Simulation summary

With r2SCAN meta-GGA, we obtain for Nb₃Te₄S₂ [C2/m, No. 12] a density of 6.06 g/cc, an energy relative to competing phases of 54 meV per atom, a crystal binding energy relative to isolated atoms of 4.55 eV atom⁻¹ and a total density of states (TDOS) at EF of 0.34 per eV per atom.
With r2SCAN meta-GGA, we obtain for Cr₆ZrSi₆ [P6/mmm, No. 191] a density of 5.69 g/cc, an energy relative to competing phases of 73 meV per atom, a crystal binding energy relative to isolated atoms of 4.47 eV atom⁻¹ and a total density of states (TDOS) at EF of 0.54 per eV per atom.
Calculations on In₆Ni₄Y [P6̄m2, No. 187] with r2SCAN meta-GGA yield a density of 8.34 g/cc, an energy relative to competing phases of 101 meV per atom, a crystal binding energy relative to isolated atoms of 3.61 eV atom⁻¹ and a total density of states (TDOS) at EF of 0.53 per eV per atom.
Experiment gives SrZrO3 (Pnma) a density of 5.48 g/cm³. With r2SCAN+rVV10, we obtain for orthorhombic perovskite SZO [Pnma, No. 62] a density of 5.47 g/cc, an energy relative to competing phases of -41 meV per atom and a crystal binding energy relative to isolated atoms of 6.95 eV atom⁻¹.
With r2SCAN meta-GGA, we obtain for In₂PbK₂O₆ [Cmcm, No. 63] a density of 5.73 g/cc, an energy relative to competing phases of -10 meV per atom and a crystal binding energy relative to isolated atoms of 4.00 eV atom⁻¹.
With r2SCAN meta-GGA, we obtain for Sc4GaO [Cmcm] a density of 4.16 g/cc, an energy relative to competing phases of 99 meV per atom, a crystal binding energy relative to isolated atoms of 4.90 eV atom⁻¹ and a total density of states (TDOS) at EF of 0.64 per eV per atom.
With r2SCAN+rVV10, we obtain for SbS₂ [P2₁, No. 4] a density of 4.28 g/cc, an energy relative to competing phases of 21 meV per atom and a crystal binding energy relative to isolated atoms of 3.23 eV atom⁻¹.
With r2SCAN meta-GGA, we obtain for Ti₂ScN [R3̄m, No. 166] a density of 4.27 g/cc, an energy relative to competing phases of 147 meV per atom, a crystal binding energy relative to isolated atoms of 5.49 eV atom⁻¹ and a total density of states (TDOS) at EF of 1.05 per eV per atom.